Computed values

CSb₂Ti₄ in #55 | DFT (r2SCAN) | ε_2^inter(0.5 eV): 39 | ε_2^inter(0.75 eV): 30 | ε_2^inter(1 eV): 29 | ε_2^inter(1.25 eV): 26 | ε_2^inter(1.5 eV): 22 | ε_2^inter(2 eV): 17
Fe₆Sc₁₂Sn in #204 | DFT (r2SCAN) | number of electrons per f.u. not assigned to any atom: 0.38
huntite-type holmium aluminium borate | r2SCAN shifted to the HSE06 gap | long-wavelength refractive index: 1.72 | optical dielectric constant: 2.94 | real part of the complex refractive index at 589 nm: 1.73 | Δn(λ → ∞): 0.060 | birefringence at 589 nm: 0.062 | V_d: 80
CaNi3Sn2 in P63/mmc | DFT (r2SCAN) | L* value: 74 | CIELAB a*: 2 | CIE 1976 b* coordinate: 8 | C* (CIELAB color): 8
RbMnBr₃ (rubidium manganese tribromide) in #185 | r2SCAN+U+rVV10 | Bader volume averaged over Rb sites: 29.7 Å³ | Bader volume averaged over Mn sites: 11.8 Å³ | Bader volume averaged over Br sites: 37.3 Å³
CaRh6Si3As in P-6m2 | DFT (r2SCAN) | bulk resistivity times mean free path along the axis where the product is largest: 21.0 ×10⁻¹⁶ Ω m²
RbCmSe₄ in #125 | r2SCAN+rVV10 shifted to the HSE06 gap | long-wavelength refractive index: 2.60 | optical dielectric constant: 6.74 | real part of the complex refractive index at 589 nm: 2.89 | Δn(λ → ∞): 0.528 | birefringence at 589 nm: 0.757 | direct absorption edge (α = 1 μm⁻¹): 2.36 eV
Ba₂MgSn₃Zn₄ in #115 | DFT (r2SCAN) | electric field gradient (EFG) V_zz at barium nuclei: 4.80 ×10²¹ V/m² | (V_xx − V_yy)/V_zz at the Ba site: 0.88 | absolute value of the nuclear quadrupole coupling constant of barium: 27.4 MHz | highest NQR transition frequency for Ba: 15.4 MHz | electric field gradient (EFG) V_zz at magnesium nuclei: -1.36 ×10²¹ V/m² | (V_xx − V_yy)/V_zz at the Mg site: 0.00
BaGe₂Ir₂ in #139 | DFT (r2SCAN) | E_f: -0.70 eV/atom
Ag₂CuFeO₄ in #10 | hybrid DFT (HSE06) | calculated band gap: 1.31 eV
SnCl4·2H2O in Pbcn | r2SCAN+rVV10 | compression modulus: 14 GPa
CsCu₃O₂ in #164 | DFT (r2SCAN) | compression modulus: 21 GPa
As₂₂Ba₁₃Si₆Sn₈ in #121, tin-119 Mössbauer spectra | r2SCAN+rVV10 | isomer shift (IS) at the Sn site relative to CaSnO₃ or SnO₂: 2.55 mm/s | ΔE_Q(Sn): 1.28 mm/s | electric field gradient (EFG) V_zz at tin nuclei: -15.2 ×10²¹ V/m² | (V_xx − V_yy)/V_zz at the Sn site: 0.27
Ag₂Mg₅Y in #71 | DFT (r2SCAN) | spectral width of the hyperbolic regime: 0.00 eV | ⟨ε_2^inter⟩ (800–2500 nm): 41
SbOBr in C2/m | r2SCAN+rVV10 shifted to the HSE06 gap | refractive index at 589 nm at 24° to the c axis: 2.09 | b-axis refractive index at 589 nm: 2.53 | refractive index at 589 nm in a direction 11° from the a axis: 2.82
Ca₃CoIn₃Sn₂ in #189 | DFT (r2SCAN) | 5s orbital population per Sn atom (occupied states): 1.6 | mean energy of the filled tin 5s states measured from the Fermi level: -7.34 eV | 5p orbital population per Sn atom (occupied states): 3.5 | mean energy of the filled tin 5p states measured from the Fermi level: -2.06 eV